Simulation summary

Formula & Symmetry & Method & Remark & Energy of mixing ΔE_mix (reference states: RuIn₂ and RuPb₂, both in space group P4/mmm) [meV/atom] \\
\hline
Pb₃InRu₂ & Fmmm & GAM & doubtful: the cell and its end members may not have kept one structure & 15.87 \\